According to RPBE//r²SCAN+rVV10, the reaction InH2* + F* + SiH4(g) → InH3* + SiH3F(g) at a top In atom (originally bonded to 6 F) on InF3(01-12) (1.17 nm² cell) (remark: not checked against measurements; a state may be metastable) has a ligand uptake energy (negative = exothermic) of -0.25 eV. According to ωB97M-V//r²SCAN+rVV10, the reaction Ti(acac)* + F* + Sn(acac)2(g) → Ti(acac)2* + SnF(acac)(g) at a top Ti atom (originally bonded to 4 O and 2 F) on fluorinated anatase TiO2(101), with 10.3 F per nm² (1.16 nm² cell) (remark: not checked against measurements; crowded by its periodic images) has a ligand uptake energy (negative = exothermic) of 0.07 eV. According to RPBE//r²SCAN+rVV10, the reaction Zn* + F* + SiH4(g) → ZnH* + SiH3F(g) at a top Zn atom (originally bonded to 5 F) on (110)-oriented ZnF2 surface (1.65 nm² cell) (remark: not checked against measurements; a state may be metastable) has a ligand uptake energy (negative = exothermic) of -0.02 eV. According to r²SCAN+rVV10, the reaction Al(hfac)2* + F* + Hhfac(g) → Al(hfac)3* + HF(g) at a top Al atom (originally bonded to 5 F) on α-AlF3(01-12) at its fivefold site (1.92 nm² cell) (remark: not checked against measurements; a state may be metastable) has a ligand uptake energy (negative = exothermic) of 0.99 eV. According to r²SCAN+rVV10, the reaction Hf(OCH3)2* + F* + Si(CH3)3(OCH3)(g) → Hf(OCH3)3* + SiF(CH3)3(g) at a top Hf atom (originally bonded to 6 F) on HfF4(100) (1.52 nm² cell) (remark: not checked against measurements; a state may be metastable) has a ligand uptake energy (negative = exothermic) of -0.13 eV. According to rev-vdW-DF2//r²SCAN+rVV10, the reaction AlBr* + F* + HBr(g) → AlBr2* + HF(g) at a top Al atom (originally bonded to 3 F and 3 O) on fluorinated α-Al2O3(0001) with 10.2 F/nm² (in a rebuilt form of the surface, 1.37 nm² cell) (remark: not checked against measurements; the starting site has a lower form; the surface has many rebuilt forms, and lower ones may exist) has a ligand uptake energy (negative = exothermic) of 0.33 eV. At the r²SCAN+rVV10 level, the reaction Ga(hfac)2* + F* + Hhfac(g) → Ga(hfac)3* + HF(g) at a top Ga atom (originally bonded to 5 F) on amorphous GaF3 (1.39 nm² cell) (remark: not checked against measurements; a state may be metastable; crowded by its periodic images; one site of one small amorphous model) shows a ligand uptake energy (negative = exothermic) of 0.54 eV. At the r²SCAN+rVV10 level, the reaction Cu* + Hhfac(g) → Cu(hfac)* + H* (on O) at a top Cu atom (originally bonded to 3 O) on CuO (111) surface, no adsorbates (1.39 nm² cell) (remark: not checked against measurements; r2SCAN+rVV10 distorts this crystal's cell) shows a ligand uptake energy (negative = exothermic) of -2.42 eV. According to rev-vdW-DF2//r²SCAN+rVV10, the reaction InCl3* + PMe3(g) → InCl3(PMe3)* at a top In atom (originally bonded to 5 O) on clean bixbyite In2O3(111) (1.78 nm² cell) (remark: not checked against measurements; a state may be metastable; the last uptake includes an O atom's return to its site) has a ligand uptake energy (negative = exothermic) of -1.05 eV. According to RPBE//r²SCAN+rVV10, the reaction Hf(py)* + pyridine(g) → Hf(py)2* (py = pyridine) at a top Hf atom (originally bonded to 5 F and 1 O) on amorphous HfO2 with 6.7 F per nm² (1.19 nm² cell) (remark: not checked against measurements; a state may be metastable; one patch of a glass that a learned potential made; the surface is metastable, as it has a lower form) has a ligand uptake energy (negative = exothermic) of -0.54 eV. At the ωB97M-V//r²SCAN+rVV10 level, the reaction Zr* + CH3CN(g) → Zr(CH3CN)* at a top Zr atom (originally bonded to 6 F) on (100) surface of β-ZrF4 (1.54 nm² cell) (remark: not checked against measurements) shows a ligand uptake energy (negative = exothermic) of -1.57 eV. According to rev-vdW-DF2//r²SCAN+rVV10, the reaction Zr(hfac)2* + F* + Hhfac(g) → Zr(hfac)3* + HF(g) at a top Zr atom (originally bonded to already come out onto the surface, 6.4 Å from its site, and has 6 F) on fluorinated monoclinic ZrO2(-111) surface at a F coverage of 18.0 nm⁻² (in a rebuilt form of the surface, 1.33 nm² cell) (remark: not checked against measurements; crowded by its periodic images; the surface has many rebuilt forms, and lower ones may exist; the surface is metastable, as it has a lower form) has a ligand uptake energy (negative = exothermic) of 0.10 eV. According to r²SCAN+rVV10, the reaction Hf* + F* + CH3SH(g) → Hf(SCH3)* + HF(g) at a top Hf atom (originally bonded to 6 F) on (100)-oriented HfF4 surface (1.52 nm² cell) (remark: not checked against measurements) has a ligand uptake energy (negative = exothermic) of 0.58 eV. At the r²SCAN+rVV10 level, the reaction Ni(OiPr)* + Cl* + iPrOH(g) → Ni(OiPr)2* + HCl(g) at a top Ni atom (originally bonded to 5 Cl) on NiCl2(10-14) (1.44 nm² cell) (remark: not checked against measurements) shows a ligand uptake energy (negative = exothermic) of 0.72 eV. At the ωB97M-V//r²SCAN+rVV10 level, the reaction ZnI* + F* + SiI4(g) → ZnI2* + SiFI3(g) at a top Zn atom (originally bonded to 4 F and 1 O) on F-terminated wurtzite ZnO(10-10) with 11.9 F/nm² (1.34 nm² cell) (remark: not checked against measurements; a state may be metastable; the surface is metastable, as it has a lower form) shows a ligand uptake energy (negative = exothermic) of -1.40 eV. According to ωB97M-V//r²SCAN+rVV10, the reaction Ga* + F* + iPrOH(g) → Ga(OiPr)* + HF(g) at a top Ga atom (originally bonded to 3 F and 2 O) on fluorinated (010)-oriented beta-phase Ga2O3, fluorine areal density 11.6×10¹⁴ cm⁻² (1.37 nm² cell) (remark: not checked against measurements; the surface is metastable, as it has a lower form) has a ligand uptake energy (negative = exothermic) of -0.54 eV.